cassiterite (stannic oxide), Vac<sub>O</sub>–Ga<sub>Sn</sub>, charge-state-specific ground-state geometry / HSE06 (remark: not checked against measurements) / lowest of the three principal elastic dipole components, charge +1, Fermi level pinned to the VBM (positive = lattice dilation) -16.1 eV / P<sub>2</sub> (principal elastic dipole components ordered P<sub>1</sub> ≤ P<sub>2</sub> ≤ P<sub>3</sub>, positive = expansive), q = +1, E<sub>F</sub> = E<sub>VBM</sub> -3.0 eV / maximum principal elastic dipole, charge +1, E<sub>F</sub> − E<sub>VBM</sub> = 0 (positive for expansion) 6.7 eV
wurtzite GaN (space group P63mc), interstitial Ca, in the lowest form on its migration path / PBEsol (remark: not checked against measurements) / lowest of the three principal elastic dipole components, charge +2, Fermi level pinned to the VBM (positive = lattice dilation) 16.2 eV / P<sub>2</sub> (principal elastic dipole components ordered P<sub>1</sub> ≤ P<sub>2</sub> ≤ P<sub>3</sub>, positive = expansive), q = +2, E<sub>F</sub> = E<sub>VBM</sub> 27.3 eV / maximum principal elastic dipole, charge +2, E<sub>F</sub> − E<sub>VBM</sub> = 0 (positive for expansion) 27.3 eV
4H-silicon carbide, Y<sub>Si</sub>, charge-state-specific ground-state geometry / DD-r2SCAN (remark: the spin is unsure; not checked against measurements) / lowest of the three principal elastic dipole components, charge +1, Fermi level pinned to the VBM (positive = lattice dilation) 13.6 eV / P<sub>2</sub> (principal elastic dipole components ordered P<sub>1</sub> ≤ P<sub>2</sub> ≤ P<sub>3</sub>, positive = expansive), q = +1, E<sub>F</sub> = E<sub>VBM</sub> 22.8 eV / maximum principal elastic dipole, charge +1, E<sub>F</sub> − E<sub>VBM</sub> = 0 (positive for expansion) 23.6 eV
ferroelectric orthorhombic hafnium dioxide, Ta<sub>Hf</sub>, charge-state-specific ground-state geometry / HSE06 (remark: the supercell may bias an open shell's anisotropy; not checked against measurements) / lowest of the three principal elastic dipole components, charge -1, Fermi level pinned to the VBM (positive = lattice dilation) -1.1 eV / P<sub>2</sub> (principal elastic dipole components ordered P<sub>1</sub> ≤ P<sub>2</sub> ≤ P<sub>3</sub>, positive = expansive), q = -1, E<sub>F</sub> = E<sub>VBM</sub> 2.8 eV / maximum principal elastic dipole, charge -1, E<sub>F</sub> − E<sub>VBM</sub> = 0 (positive for expansion) 4.6 eV
silicon-I, Y<sub>Si</sub>, charge-state-specific ground-state geometry / HSEsol / lowest principal elastic dipole moment at charge 0 (positive sign: defect expands the lattice) 3.0 eV / middle principal value of the elastic dipole tensor P<sub>ij</sub> at q = 0 (positive = expands the crystal) 4.7 eV / largest eigenvalue of the defect force-dipole tensor at charge 0 (positive when the defect expands the lattice) 9.2 eV
beta-gallia (space group C2/m), Rh<sub>Ga</sub>, charge-state-specific ground-state geometry / r2SCAN (remark: not checked against measurements) / lowest principal elastic dipole moment at charge 0 (positive sign: defect expands the lattice) 1.5 eV / middle principal value of the elastic dipole tensor P<sub>ij</sub> at q = 0 (positive = expands the crystal) 3.4 eV / largest eigenvalue of the defect force-dipole tensor at charge 0 (positive when the defect expands the lattice) 3.8 eV
IGZO (space group P2/m), In<sub>Ga</sub>, no cation disorder, lowest-energy defect geometry at each charge / DD-r2SCAN (remark: not checked against measurements) / lowest principal elastic dipole moment at charge 0 (positive sign: defect expands the lattice) 9.0 eV / middle principal value of the elastic dipole tensor P<sub>ij</sub> at q = 0 (positive = expands the crystal) 10.6 eV / largest eigenvalue of the defect force-dipole tensor at charge 0 (positive when the defect expands the lattice) 10.8 eV
alpha-aluminium oxide (space group R-3c), Co<sub>Al</sub>, charge-state-specific ground-state geometry / HSE06 (remark: the supercell may bias an open shell's anisotropy; not checked against measurements) / lowest of the three principal elastic dipole components, charge -1, Fermi level pinned to the VBM (positive = lattice dilation) 2.9 eV / P<sub>2</sub> (principal elastic dipole components ordered P<sub>1</sub> ≤ P<sub>2</sub> ≤ P<sub>3</sub>, positive = expansive), q = -1, E<sub>F</sub> = E<sub>VBM</sub> 12.8 eV / maximum principal elastic dipole, charge -1, E<sub>F</sub> − E<sub>VBM</sub> = 0 (positive for expansion) 12.8 eV
wurtzite AlN (space group P63mc), C on N's site next to O on N's site, in its lowest form at each charge / r2SCAN (remark: not checked against measurements) / lowest principal elastic dipole moment at charge 0 (positive sign: defect expands the lattice) 3.0 eV / middle principal value of the elastic dipole tensor P<sub>ij</sub> at q = 0 (positive = expands the crystal) 4.3 eV / largest eigenvalue of the defect force-dipole tensor at charge 0 (positive when the defect expands the lattice) 5.2 eV
β-silicon nitride, Tc<sub>Si</sub>, charge-state-specific ground-state geometry / r2SCAN (remark: not checked against measurements) / lowest of the three principal elastic dipole components, charge -1, Fermi level pinned to the VBM (positive = lattice dilation) 6.1 eV / P<sub>2</sub> (principal elastic dipole components ordered P<sub>1</sub> ≤ P<sub>2</sub> ≤ P<sub>3</sub>, positive = expansive), q = -1, E<sub>F</sub> = E<sub>VBM</sub> 16.8 eV / maximum principal elastic dipole, charge -1, E<sub>F</sub> − E<sub>VBM</sub> = 0 (positive for expansion) 18.3 eV
diamond-cubic germanium (space group Fd-3m), Ni<sub>i</sub>, lowest-energy state along the hop path / r2SCAN (remark: this method missed its lab check) / lowest principal elastic dipole moment at charge 0 (positive sign: defect expands the lattice) 2.4 eV / middle principal value of the elastic dipole tensor P<sub>ij</sub> at q = 0 (positive = expands the crystal) 2.4 eV / largest eigenvalue of the defect force-dipole tensor at charge 0 (positive when the defect expands the lattice) 5.4 eV
HfZrO4 (space group Pc), interstitial Ta, an ordered alloy, in the lowest form on its migration path / r2SCAN (remark: a rival form or path lies close; the supercell may bias an open shell's anisotropy; not checked against measurements) / lowest of the three principal elastic dipole components, charge +2, Fermi level pinned to the VBM (positive = lattice dilation) 19.3 eV / P<sub>2</sub> (principal elastic dipole components ordered P<sub>1</sub> ≤ P<sub>2</sub> ≤ P<sub>3</sub>, positive = expansive), q = +2, E<sub>F</sub> = E<sub>VBM</sub> 25.4 eV / maximum principal elastic dipole, charge +2, E<sub>F</sub> − E<sub>VBM</sub> = 0 (positive for expansion) 29.9 eV
cubic diamond (carbon), Vac<sub>C</sub>–In<sub>C</sub>, lowest-energy state along the hop path / DD-r2SCAN (remark: the same calculation in r2SCAN missed its lab check) / lowest of the three principal elastic dipole components, charge +1, Fermi level pinned to the VBM (positive = lattice dilation) 2.4 eV / P<sub>2</sub> (principal elastic dipole components ordered P<sub>1</sub> ≤ P<sub>2</sub> ≤ P<sub>3</sub>, positive = expansive), q = +1, E<sub>F</sub> = E<sub>VBM</sub> 38.7 eV / maximum principal elastic dipole, charge +1, E<sub>F</sub> − E<sub>VBM</sub> = 0 (positive for expansion) 38.7 eV
low quartz (silicon dioxide), Cu<sub>i</sub>–B<sub>Si</sub>, charge-state-specific ground-state geometry / DD-r2SCAN (remark: not checked against measurements) / lowest principal elastic dipole moment at charge 0 (positive sign: defect expands the lattice) -3.9 eV / middle principal value of the elastic dipole tensor P<sub>ij</sub> at q = 0 (positive = expands the crystal) -2.3 eV / largest eigenvalue of the defect force-dipole tensor at charge 0 (positive when the defect expands the lattice) 1.9 eV
tetragonal germanium oxide, Cu<sub>Ge</sub>, charge-state-specific ground-state geometry / r2SCAN (remark: the supercell may bias an open shell's anisotropy; not checked against measurements) / lowest of the three principal elastic dipole components, charge -2, Fermi level pinned to the VBM (positive = lattice dilation) 5.5 eV / P<sub>2</sub> (principal elastic dipole components ordered P<sub>1</sub> ≤ P<sub>2</sub> ≤ P<sub>3</sub>, positive = expansive), q = -2, E<sub>F</sub> = E<sub>VBM</sub> 11.5 eV / maximum principal elastic dipole, charge -2, E<sub>F</sub> − E<sub>VBM</sub> = 0 (positive for expansion) 18.4 eV
sinoite (disilicon dinitride oxide), Vac<sub>O</sub>–Vac<sub>O</sub>, charge-state-specific ground-state geometry / HSE06 (remark: the supercell may bias an open shell's anisotropy; not checked against measurements) / lowest of the three principal elastic dipole components, charge -1, Fermi level pinned to the VBM (positive = lattice dilation) -33.2 eV / P<sub>2</sub> (principal elastic dipole components ordered P<sub>1</sub> ≤ P<sub>2</sub> ≤ P<sub>3</sub>, positive = expansive), q = -1, E<sub>F</sub> = E<sub>VBM</sub> -9.6 eV / maximum principal elastic dipole, charge -1, E<sub>F</sub> − E<sub>VBM</sub> = 0 (positive for expansion) -2.0 eV
m-zirconium oxide, As<sub>Zr</sub>, charge-state-specific ground-state geometry / HSE06 (remark: not checked against measurements) / lowest of the three principal elastic dipole components, charge +1, Fermi level pinned to the VBM (positive = lattice dilation) -18.2 eV / P<sub>2</sub> (principal elastic dipole components ordered P<sub>1</sub> ≤ P<sub>2</sub> ≤ P<sub>3</sub>, positive = expansive), q = +1, E<sub>F</sub> = E<sub>VBM</sub> -5.6 eV / maximum principal elastic dipole, charge +1, E<sub>F</sub> − E<sub>VBM</sub> = 0 (positive for expansion) 3.9 eV
magnesia (space group Fm-3m), H<sub>i</sub>–Vac<sub>Mg</sub>, charge-state-specific ground-state geometry / HSEsol (remark: not checked against measurements) / lowest of the three principal elastic dipole components, charge -1, Fermi level pinned to the VBM (positive = lattice dilation) 0.0 eV / P<sub>2</sub> (principal elastic dipole components ordered P<sub>1</sub> ≤ P<sub>2</sub> ≤ P<sub>3</sub>, positive = expansive), q = -1, E<sub>F</sub> = E<sub>VBM</sub> 3.6 eV / maximum principal elastic dipole, charge -1, E<sub>F</sub> − E<sub>VBM</sub> = 0 (positive for expansion) 3.6 eV
c-indium sesquioxide, Vac<sub>In</sub>–Hf<sub>In</sub>, lowest-energy state along the hop path / r2SCAN (remark: not checked against measurements) / lowest of the three principal elastic dipole components, charge -2, Fermi level pinned to the VBM (positive = lattice dilation) 1.4 eV / P<sub>2</sub> (principal elastic dipole components ordered P<sub>1</sub> ≤ P<sub>2</sub> ≤ P<sub>3</sub>, positive = expansive), q = -2, E<sub>F</sub> = E<sub>VBM</sub> 3.0 eV / maximum principal elastic dipole, charge -2, E<sub>F</sub> − E<sub>VBM</sub> = 0 (positive for expansion) 7.7 eV